r²SCAN run on CaMg(AsO4)F (C2/c), (110)-oriented surface, terminated by O over CaAsO, from the bulk band edges finished: electron affinity = 2.69 eV
r²SCAN run on Hf2Zn (I4/mmm), Hf and Zn on each other's sites, charge: 0 finished: site-exchange energy for two neighboring atoms = 1.91 eV